Q: What does rMS-RPBEl give for trigonal InAl5P4As2 (P3m1)?
A: The mean electron effective mass is 0.34 electron masses.

Task: estimate the r²SCAN+D3(BJ) result for triclinic Ga2TeSH2 (P1).
Answer: mean electron effective mass 0.33 electron masses

Task: estimate the TASK result for rhombohedral CaGeTe2 (R-3m).
Answer: mean electron effective mass 0.27 electron masses

Q: What does HISS+SOC give for monoclinic K2CdPbO4 (P2/m)?
A: The mean electron effective mass is 0.38 electron masses.

Task: estimate the r2SCAN result for tetragonal Mg4GeSe5 (I4/m).
Answer: mean electron effective mass 0.15 electron masses

Task: estimate the r2SCAN result for tetragonal Ba2ScLiO4 (P4/mmm).
Answer: mean electron effective mass 0.59 electron masses

Q: What does LDA give for tetragonal MgAg2SnS4 (P-42m) (remark: doubtful)?
A: The mean electron effective mass is 0.11 electron masses.

Task: estimate the r2SCAN result for tetragonal Rb2Ca2H4ClF (I4/mmm).
Answer: mean electron effective mass 0.54 electron masses

Q: What does PBEsol give for tetragonal BaSrLa4Cd2O10 (I422) (remark: doubtful)?
A: The mean electron effective mass is 0.52 electron masses.

Task: estimate the r²SCAN+D3(BJ)+SOC result for orthorhombic Mg3STe2 (Imm2).
Answer: mean electron effective mass 0.24 electron masses

Q: What does PBEsol give for orthorhombic CaCdZn3Se5 (Imm2)?
A: The mean electron effective mass is 0.12 electron masses.

Q: What does HSE06 give for triclinic KLa2TaS4O2 (P-1)?
A: The mean electron effective mass is 0.71 electron masses.

Q: What does MS0 give for cubic Be4IrAl (F-43m)?
A: The mean electron effective mass is 0.23 electron masses.

Q: What does WC give for Cs2SeN2 (R-3m)?
A: The mean electron effective mass is 0.99 electron masses.

Task: estimate the HISS result for orthorhombic Cs2Na2HfTe4 (C222).
Answer: mean electron effective mass 1.02 electron masses

Q: What does r²SCAN+rVV10 give for tetragonal CuMn2InTe4 (I-42m)?
A: The mean electron effective mass is 0.59 electron masses.

Q: What does r²SCAN+D3(BJ)-ATM give for trigonal Mg3Cd2ZnSe6 (P3m1)?
A: The mean electron effective mass is 0.17 electron masses.

Q: What does PBEsol give for Cs2SeI4 (I4/mmm)?
A: The mean electron effective mass is 0.51 electron masses.

Q: What does PBEsol give for cubic Na6OTe2 (Fm-3m)?
A: The mean electron effective mass is 0.14 electron masses.

Q: What does optB88-vdW give for tetragonal Ga5PAs4 (I-4)?
A: The mean electron effective mass is 0.03 electron masses.

Task: estimate the PBEsol result for tetragonal Mg2CdZnTe4 (P-42m).
Answer: mean electron effective mass 0.12 electron masses

Q: What does PBEsol give for Li2Ba2ZrS5 (C2/m)?
A: The mean electron effective mass is 0.49 electron masses.

Q: What does MS1 give for trigonal MgBeZn2S4 (P3m1)?
A: The mean electron effective mass is 0.26 electron masses.

Q: What does optPBE-vdW give for tetragonal Ag2ZnGeS4 (I-42m)?
A: The mean electron effective mass is 0.11 electron masses.

Q: What does mBJ give for Al3PAsSb (Cm)?
A: The mean electron effective mass is 0.38 electron masses.

Task: estimate the r2SCAN result for tetragonal RbMgAgTe2 (I-4m2).
Answer: mean electron effective mass 0.19 electron masses

Task: estimate the r2SCAN result for MnPtO4 (P-1) (remark: doubtful).
Answer: mean electron effective mass 1.37 electron masses

Q: What does r2SCAN give for monoclinic Rb2AcLaSe4 (P2/m) (remark: doubtful)?
A: The mean electron effective mass is 0.62 electron masses.

Q: What does r2SCAN give for Na2SrBr4 (C2/m)?
A: The mean electron effective mass is 0.35 electron masses.

Q: What does PBEsol give for Cd2Zn3S2Se3 (Imm2)?
A: The mean electron effective mass is 0.10 electron masses.

Task: estimate the mBJ result for cubic InMgF3 (Pm-3m).
Answer: mean electron effective mass 0.46 electron masses

Task: estimate the rVV10 result for monoclinic W2Mo2Te7Se (Pm).
Answer: mean electron effective mass 1.01 electron masses